Computed values

* trigonal Sn₆C₅Ge in P3m1, No. 156: LDA ΔEf 0.77 eV/atom
* cubic W₁₅Co intermetallic in Pm-3m, No. 221: EAM (force field) K0 287 GPa